Relaxed structures from a DFT study of interstitial Ag at the Lomer edge dislocation in Ge (Fd-3m)

They can include metastable forms and reference structures, such as a clean host or a free molecule. Learned potentials proposed many of the starting structures, and made any amorphous part.

The defect in the dipole's cell (AgGe560), relaxed in r2SCAN:
561
Lattice="19.962 -20.1924 -2.0262 19.9653 20.1924 1.9898 0 0 16.0607" pbc="T T T"
Ge 30.608 -4.78 -0.086
Ge 20.06 -18.028 -0.022
Ge 22.163 -16.583 -0.024
Ge 18.189 -16.533 -0.023
Ge 20.493 -12.264 -0.021
Ge 24.504 -12.267 -0.026
Ge 16.586 -12.208 -0.017
Ge 12.657 -12.083 -0.016
Ge 10.642 -10.761 -0.014
Ge 14.661 -10.761 -0.017
Ge 18.56 -10.79 -0.019
Ge 22.503 -10.816 -0.024
Ge 26.572 -10.844 -0.029
Ge 8.649 -6.77 -0.012
Ge 12.643 -6.768 -0.015
Ge 16.519 -6.605 -0.017
Ge 20.393 -6.491 -0.022
Ge 24.422 -6.455 -0.027
Ge 28.549 -6.309 -0.028
Ge 32.667 -6.309 -0.032
Ge 10.645 -5.471 -0.013
Ge 6.785 -5.261 -0.011
Ge 14.507 -5.261 -0.016
Ge 18.356 -5.054 -0.019
Ge 22.333 -5.032 -0.024
Ge 26.391 -4.958 -0.033
Ge 34.825 -4.957 -0.042
Ge 9.402 -1.307 -0.013
Ge 11.893 -1.306 -0.014
Ge 5.642 -0.818 -0.007
Ge 15.652 -0.817 -0.018
Ge 1.615 -0.742 -0.005
Ge 19.676 -0.743 -0.021
Ge 23.701 -0.69 -0.026
Ge 37.51 -0.687 -0.041
Ge 27.782 -0.534 -0.043
Ge 33.424 -0.535 -0.047
Ge 19.708 -19.434 1.988
Ge 22.341 -15.15 1.985
Ge 18.364 -15.122 1.989
Ge 20.401 -13.69 1.986
Ge 24.431 -13.732 1.982
Ge 16.52 -13.579 1.992
Ge 10.644 -9.424 1.994
Ge 14.661 -9.421 1.991
Ge 18.559 -9.396 1.989
Ge 22.501 -9.366 1.984
Ge 26.57 -9.342 1.98
Ge 30.608 -9.333 1.978
Ge 8.631 -8.1 1.996
Ge 12.657 -8.099 1.992
Ge 16.587 -7.976 1.991
Ge 20.489 -7.917 1.987
Ge 24.502 -7.917 1.982
Ge 28.583 -7.826 1.98
Ge 10.647 -4.17 1.994
Ge 6.875 -3.901 1.996
Ge 14.422 -3.9 1.992
Ge 18.169 -3.638 1.988
Ge 22.137 -3.603 1.984
Ge 26.206 -3.523 1.988
Ge 35.008 -3.52 1.979
Ge 30.613 -3.328 1.982
Ge 8.875 -2.594 1.995
Ge 12.419 -2.596 1.994
Ge 5.198 -2.214 2
Ge 16.097 -2.213 1.99
Ge 20.041 -2.146 1.988
Ge 24.039 -2.1 1.986
Ge 37.177 -2.101 1.969
Ge 28.114 -1.932 1.981
Ge 33.089 -1.941 1.975
Ge 8.28 1.976 1.998
Ge 13.014 1.976 1.992
Ge 4.114 2.119 2.003
Ge 17.175 2.12 1.986
Ge 21.185 2.165 1.984
Ge 25.12 2.242 1.973
Ge 36.086 2.241 1.964
Ge 28.824 2.624 1.952
Ge 32.385 2.621 1.95
Ge 10.647 3.246 1.995
Ge 6.309 3.502 1.999
Ge 14.982 3.505 1.991
Ge 19.085 3.614 1.987
Ge 23.054 3.662 1.98
Ge 26.811 3.915 1.975
Ge 34.396 3.915 1.971
Ge 30.605 4.186 1.97
Ge 8.623 7.831 1.997
Ge 12.669 7.832 1.994
Ge 16.747 7.928 1.99
Ge 20.757 7.931 1.984
Ge 24.664 7.985 1.98
Ge 28.594 8.108 1.977
Ge 10.646 9.341 1.994
Ge 14.68 9.351 1.992
Ge 18.748 9.379 1.987
Ge 22.691 9.404 1.982
Ge 26.589 9.43 1.98
Ge 24.739 13.587 1.98
Ge 16.834 13.74 1.988
Ge 20.864 13.703 1.985
Ge 22.902 15.138 1.983
Ge 18.924 15.162 1.986
Ag 30.59 -0.861 2.869
Ge 20.06 -18.028 3.997
Ge 22.162 -16.583 3.993
Ge 18.19 -16.531 4.001
Ge 20.493 -12.264 3.995
Ge 24.504 -12.267 3.99
Ge 16.586 -12.208 3.998
Ge 12.656 -12.084 4
Ge 10.642 -10.761 4.001
Ge 14.661 -10.762 3.998
Ge 18.56 -10.79 3.997
Ge 22.503 -10.817 3.992
Ge 26.573 -10.844 3.988
Ge 8.649 -6.77 4.004
Ge 12.643 -6.768 4
Ge 16.519 -6.605 3.999
Ge 20.393 -6.492 3.995
Ge 24.42 -6.458 3.993
Ge 28.548 -6.319 3.993
Ge 32.668 -6.318 3.989
Ge 10.645 -5.471 4.002
Ge 6.785 -5.261 4.004
Ge 14.507 -5.261 4
Ge 18.356 -5.054 3.996
Ge 22.333 -5.033 3.994
Ge 26.391 -4.963 4.002
Ge 34.825 -4.962 3.993
Ge 30.608 -4.803 4.018
Ge 9.402 -1.307 4.003
Ge 11.893 -1.307 4.002
Ge 5.645 -0.817 4.008
Ge 15.649 -0.816 3.998
Ge 1.623 -0.741 4.012
Ge 19.666 -0.743 3.996
Ge 23.678 -0.692 3.997
Ge 37.532 -0.689 3.98
Ge 27.708 -0.522 4.007
Ge 33.493 -0.524 3.998
Ge 7.871 0.561 4.006
Ge 13.423 0.562 4
Ge 3.773 0.702 4.011
Ge 17.519 0.706 3.995
Ge 21.539 0.762 3.994
Ge 25.512 0.867 3.997
Ge 35.693 0.863 3.986
Ge 29.304 1.337 3.967
Ge 31.899 1.334 3.963
Ge 10.646 4.781 4.003
Ge 6.441 4.964 4.007
Ge 14.85 4.965 3.999
Ge 18.908 5.045 3.995
Ge 22.881 5.073 3.991
Ge 26.741 5.271 3.986
Ge 34.471 5.271 3.982
Ge 30.607 5.483 3.98
Ge 8.597 6.315 4.005
Ge 12.694 6.316 4.002
Ge 16.819 6.464 3.998
Ge 20.846 6.507 3.993
Ge 24.726 6.614 3.989
Ge 28.606 6.777 3.985
Ge 32.606 6.778 3.982
Ge 18.753 10.83 3.996
Ge 22.695 10.799 3.99
Ge 26.592 10.77 3.987
Ge 14.684 10.853 4
Ge 24.668 12.217 3.988
Ge 16.751 12.278 3.998
Ge 20.765 12.277 3.992
Ge 12.67 12.367 4.003
Ge 19.12 16.593 3.995
Ge 23.092 16.555 3.992
Ge 21.219 18.045 3.993
Ge 19.693 -19.437 6.003
Ge 22.34 -15.15 6.001
Ge 18.365 -15.12 6.009
Ge 20.402 -13.688 6.004
Ge 24.43 -13.732 5.998
Ge 16.516 -13.583 6.003
Ge 10.644 -9.424 6.009
Ge 14.661 -9.422 6.006
Ge 18.558 -9.396 6.005
Ge 22.5 -9.367 6.001
Ge 26.569 -9.344 5.998
Ge 30.607 -9.332 5.994
Ge 8.631 -8.1 6.011
Ge 12.656 -8.099 6.008
Ge 16.586 -7.976 6.006
Ge 20.489 -7.918 6.003
Ge 24.501 -7.92 6.001
Ge 28.58 -7.827 6.001
Ge 10.647 -4.169 6.01
Ge 6.873 -3.9 6.012
Ge 14.422 -3.899 6.008
Ge 18.171 -3.637 6.003
Ge 22.145 -3.601 6.001
Ge 26.246 -3.491 6
Ge 34.967 -3.488 5.991
Ge 30.606 -3.215 5.983
Ge 8.875 -2.594 6.01
Ge 12.419 -2.595 6.01
Ge 5.196 -2.214 6.015
Ge 16.099 -2.213 6.005
Ge 20.045 -2.147 6.002
Ge 24.052 -2.103 6.003
Ge 37.163 -2.103 5.986
Ge 28.208 -1.955 5.992
Ge 33.001 -1.956 5.986
Ge 8.28 1.976 6.014
Ge 13.014 1.976 6.008
Ge 4.114 2.119 6.019
Ge 17.175 2.12 6.003
Ge 21.185 2.165 6.003
Ge 25.114 2.241 6.013
Ge 36.091 2.24 6.001
Ge 28.839 2.603 6.025
Ge 32.369 2.599 6.02
Ge 10.646 3.247 6.011
Ge 6.309 3.502 6.015
Ge 14.982 3.505 6.007
Ge 19.085 3.614 6.004
Ge 23.051 3.665 6.005
Ge 26.82 3.898 5.987
Ge 34.386 3.898 5.982
Ge 30.605 4.179 5.986
Ge 8.623 7.831 6.013
Ge 12.669 7.832 6.01
Ge 16.747 7.928 6.005
Ge 20.757 7.931 6
Ge 24.663 7.985 5.996
Ge 28.595 8.107 5.993
Ge 10.646 9.34 6.013
Ge 14.68 9.351 6.009
Ge 18.748 9.379 6.003
Ge 22.69 9.405 5.998
Ge 26.589 9.429 5.995
Ge 24.739 13.587 5.996
Ge 16.836 13.739 6.009
Ge 20.864 13.703 6.001
Ge 22.902 15.139 5.999
Ge 18.924 15.163 6.004
Ge 20.055 -18.03 8.01
Ge 22.159 -16.584 8.007
Ge 18.179 -16.542 8.011
Ge 20.493 -12.264 8.012
Ge 24.504 -12.267 8.006
Ge 16.583 -12.211 8.012
Ge 12.655 -12.087 8.015
Ge 10.642 -10.763 8.016
Ge 14.66 -10.764 8.013
Ge 18.558 -10.792 8.011
Ge 22.502 -10.816 8.009
Ge 26.572 -10.845 8.005
Ge 8.648 -6.769 8.019
Ge 12.643 -6.768 8.015
Ge 16.519 -6.604 8.013
Ge 20.394 -6.49 8.009
Ge 24.426 -6.45 8.005
Ge 28.555 -6.299 8
Ge 32.658 -6.298 7.996
Ge 10.645 -5.47 8.017
Ge 6.784 -5.261 8.019
Ge 14.508 -5.261 8.015
Ge 18.357 -5.054 8.011
Ge 22.335 -5.032 8.009
Ge 26.395 -4.952 8.006
Ge 34.819 -4.951 7.997
Ge 30.606 -4.761 7.996
Ge 9.402 -1.306 8.018
Ge 11.893 -1.306 8.017
Ge 5.641 -0.818 8.024
Ge 15.653 -0.817 8.013
Ge 1.613 -0.742 8.027
Ge 19.678 -0.743 8.01
Ge 23.706 -0.691 8.011
Ge 37.505 -0.687 7.994
Ge 27.804 -0.552 8.006
Ge 33.405 -0.55 8.001
Ge 7.869 0.56 8.021
Ge 13.425 0.562 8.015
Ge 3.767 0.701 8.026
Ge 17.526 0.704 8.01
Ge 21.556 0.758 8.009
Ge 25.577 0.832 8.007
Ge 35.632 0.831 7.997
Ge 29.358 1.297 8.02
Ge 31.85 1.298 8.017
Ge 10.646 4.782 8.019
Ge 6.44 4.964 8.023
Ge 14.85 4.965 8.015
Ge 18.908 5.045 8.011
Ge 22.88 5.075 8.012
Ge 26.744 5.264 7.998
Ge 34.468 5.264 7.993
Ge 30.607 5.477 8.002
Ge 8.597 6.315 8.021
Ge 12.694 6.316 8.018
Ge 16.819 6.464 8.014
Ge 20.845 6.508 8.011
Ge 24.729 6.61 8.001
Ge 28.606 6.773 7.998
Ge 32.606 6.774 7.995
Ge 18.754 10.829 8.012
Ge 22.695 10.799 8.006
Ge 26.593 10.769 8.003
Ge 14.685 10.85 8.018
Ge 24.668 12.216 8.004
Ge 16.752 12.276 8.016
Ge 20.765 12.277 8.008
Ge 12.673 12.365 8.024
Ge 19.112 16.596 8.012
Ge 23.089 16.556 8.007
Ge 21.214 18.044 8.008
Ge 19.69 -19.438 10.017
Ge 22.339 -15.151 10.015
Ge 18.361 -15.124 10.018
Ge 20.399 -13.692 10.016
Ge 24.429 -13.733 10.013
Ge 16.518 -13.581 10.021
Ge 10.644 -9.425 10.023
Ge 14.661 -9.421 10.02
Ge 18.559 -9.396 10.018
Ge 22.502 -9.364 10.015
Ge 26.572 -9.338 10.01
Ge 30.607 -9.326 10.007
Ge 8.631 -8.101 10.026
Ge 12.656 -8.099 10.022
Ge 16.587 -7.976 10.02
Ge 20.489 -7.918 10.017
Ge 24.503 -7.915 10.013
Ge 28.584 -7.817 10.008
Ge 10.647 -4.169 10.025
Ge 6.873 -3.9 10.027
Ge 14.423 -3.899 10.023
Ge 18.173 -3.637 10.018
Ge 22.15 -3.599 10.015
Ge 26.256 -3.492 10.013
Ge 34.956 -3.489 10.004
Ge 30.606 -3.227 10.004
Ge 8.874 -2.594 10.025
Ge 12.419 -2.596 10.025
Ge 5.194 -2.215 10.03
Ge 16.101 -2.213 10.02
Ge 20.049 -2.148 10.018
Ge 24.062 -2.106 10.017
Ge 37.153 -2.106 10
Ge 28.226 -1.966 10.011
Ge 32.983 -1.967 10.005
Ge 8.279 1.976 10.029
Ge 13.016 1.976 10.023
Ge 4.111 2.118 10.034
Ge 17.179 2.119 10.017
Ge 21.191 2.163 10.016
Ge 25.137 2.228 10.013
Ge 36.071 2.229 10.004
Ge 28.829 2.605 10.015
Ge 32.381 2.603 10.012
Ge 10.646 3.246 10.026
Ge 6.307 3.501 10.03
Ge 14.984 3.504 10.022
Ge 19.09 3.612 10.018
Ge 23.065 3.652 10.014
Ge 26.823 3.905 10.008
Ge 34.385 3.906 10.004
Ge 30.605 4.174 10.008
Ge 8.623 7.832 10.029
Ge 12.669 7.833 10.026
Ge 16.748 7.928 10.022
Ge 20.757 7.933 10.017
Ge 24.666 7.982 10.01
Ge 28.596 8.104 10.008
Ge 10.646 9.342 10.028
Ge 14.68 9.351 10.026
Ge 18.748 9.38 10.02
Ge 22.693 9.403 10.012
Ge 26.59 9.427 10.009
Ge 24.738 13.588 10.011
Ge 16.83 13.746 10.021
Ge 20.862 13.705 10.016
Ge 22.901 15.139 10.014
Ge 18.922 15.163 10.019
Ge 20.056 -18.029 12.024
Ge 22.159 -16.584 12.022
Ge 18.182 -16.539 12.024
Ge 20.493 -12.264 12.023
Ge 24.505 -12.266 12.019
Ge 16.587 -12.207 12.027
Ge 12.657 -12.083 12.028
Ge 10.642 -10.761 12.031
Ge 14.661 -10.761 12.027
Ge 18.56 -10.789 12.026
Ge 22.503 -10.816 12.021
Ge 26.573 -10.842 12.017
Ge 8.648 -6.77 12.034
Ge 12.643 -6.768 12.03
Ge 16.519 -6.605 12.028
Ge 20.394 -6.491 12.024
Ge 24.426 -6.451 12.02
Ge 28.555 -6.3 12.016
Ge 32.659 -6.299 12.013
Ge 10.645 -5.471 12.032
Ge 6.784 -5.261 12.034
Ge 14.508 -5.261 12.03
Ge 18.357 -5.054 12.026
Ge 22.335 -5.032 12.022
Ge 26.395 -4.952 12.019
Ge 34.819 -4.951 12.011
Ge 30.606 -4.766 12.009
Ge 9.401 -1.307 12.033
Ge 11.893 -1.306 12.032
Ge 5.64 -0.818 12.038
Ge 15.654 -0.817 12.028
Ge 1.611 -0.742 12.041
Ge 19.68 -0.743 12.025
Ge 23.71 -0.69 12.022
Ge 37.501 -0.687 12.006
Ge 27.811 -0.547 12.014
Ge 33.398 -0.546 12.008
Ge 7.868 0.56 12.036
Ge 13.426 0.561 12.03
Ge 3.765 0.7 12.041
Ge 17.527 0.704 12.025
Ge 21.558 0.757 12.023
Ge 25.582 0.831 12.019
Ge 35.627 0.831 12.009
Ge 29.357 1.309 12.016
Ge 31.851 1.309 12.014
Ge 10.646 4.781 12.034
Ge 6.44 4.964 12.038
Ge 14.851 4.965 12.029
Ge 18.909 5.044 12.025
Ge 22.884 5.07 12.019
Ge 26.741 5.268 12.016
Ge 34.47 5.268 12.012
Ge 30.607 5.477 12.015
Ge 8.597 6.314 12.036
Ge 12.694 6.316 12.032
Ge 16.82 6.463 12.029
Ge 20.848 6.504 12.022
Ge 24.728 6.612 12.018
Ge 28.607 6.773 12.016
Ge 32.605 6.775 12.013
Ge 18.751 10.832 12.026
Ge 22.695 10.799 12.019
Ge 26.593 10.77 12.016
Ge 14.681 10.857 12.03
Ge 24.668 12.217 12.018
Ge 16.749 12.281 12.028
Ge 20.764 12.277 12.022
Ge 12.668 12.376 12.032
Ge 19.106 16.597 12.026
Ge 23.087 16.556 12.022
Ge 21.21 18.043 12.023
Ge 19.696 -19.436 14.032
Ge 22.341 -15.15 14.029
Ge 18.365 -15.12 14.03
Ge 20.402 -13.689 14.03
Ge 24.431 -13.732 14.026
Ge 16.521 -13.577 14.034
Ge 10.644 -9.424 14.039
Ge 14.661 -9.421 14.036
Ge 18.559 -9.396 14.034
Ge 22.5 -9.366 14.029
Ge 26.571 -9.341 14.025
Ge 30.608 -9.329 14.022
Ge 8.631 -8.101 14.041
Ge 12.656 -8.099 14.038
Ge 16.586 -7.976 14.036
Ge 20.489 -7.918 14.032
Ge 24.502 -7.918 14.026
Ge 28.583 -7.821 14.02
Ge 10.647 -4.169 14.04
Ge 6.873 -3.9 14.042
Ge 14.423 -3.899 14.038
Ge 18.173 -3.638 14.033
Ge 22.148 -3.6 14.029
Ge 26.253 -3.491 14.025
Ge 34.96 -3.488 14.017
Ge 30.605 -3.208 14.003
Ge 8.875 -2.594 14.04
Ge 12.419 -2.596 14.039
Ge 5.195 -2.215 14.045
Ge 16.1 -2.213 14.035
Ge 20.048 -2.149 14.032
Ge 24.058 -2.105 14.03
Ge 37.157 -2.105 14.013
Ge 28.218 -1.96 14.022
Ge 32.991 -1.96 14.015
Ge 8.279 1.976 14.044
Ge 13.015 1.976 14.037
Ge 4.112 2.118 14.049
Ge 17.178 2.119 14.032
Ge 21.189 2.163 14.029
Ge 25.13 2.234 14.02
Ge 36.076 2.233 14.012
Ge 28.831 2.602 14.02
Ge 32.378 2.599 14.018
Ge 10.647 3.246 14.041
Ge 6.308 3.502 14.045
Ge 14.983 3.504 14.037
Ge 19.089 3.613 14.033
Ge 23.061 3.656 14.027
Ge 26.823 3.904 14.024
Ge 34.384 3.904 14.02
Ge 30.605 4.173 14.023
Ge 8.623 7.833 14.042
Ge 12.669 7.834 14.039
Ge 16.747 7.929 14.035
Ge 20.757 7.931 14.028
Ge 24.663 7.987 14.024
Ge 28.594 8.108 14.021
Ge 10.646 9.344 14.04
Ge 14.679 9.353 14.037
Ge 18.748 9.379 14.032
Ge 22.69 9.405 14.027
Ge 26.589 9.43 14.024
Ge 24.738 13.587 14.025
Ge 16.829 13.746 14.036
Ge 20.862 13.704 14.031
Ge 22.901 15.138 14.029
Ge 18.921 15.163 14.032
Ge 13.425 0.562 16.045
Ge 17.524 0.704 16.04
Ge 21.552 0.76 16.038
Ge 25.563 0.843 16.028
Ge 35.645 0.841 16.019
Ge 29.353 1.304 16.031
Ge 31.855 1.304 16.029
Ge 10.646 4.782 16.048
Ge 14.85 4.965 16.044
Ge 18.907 5.045 16.039
Ge 22.88 5.074 16.032
Ge 26.738 5.274 16.026
Ge 34.473 5.273 16.022
Ge 30.607 5.486 16.023
Ge 8.597 6.315 16.05
Ge 12.694 6.317 16.046
Ge 16.819 6.464 16.043
Ge 20.845 6.507 16.037
Ge 24.725 6.616 16.031
Ge 28.605 6.778 16.029
Ge 32.608 6.779 16.026
Ge 18.753 10.829 16.04
Ge 22.695 10.799 16.035
Ge 26.592 10.769 16.032
Ge 14.683 10.854 16.045
Ge 24.668 12.216 16.033
Ge 16.752 12.277 16.041
Ge 20.765 12.277 16.037
Ge 12.67 12.372 16.043
Ge 19.108 16.596 16.04
Ge 23.088 16.555 16.037
Ge 21.211 18.043 16.038
Ge 7.869 0.56 16.051
Ge 3.768 0.701 16.056
Ge 6.441 4.964 16.052
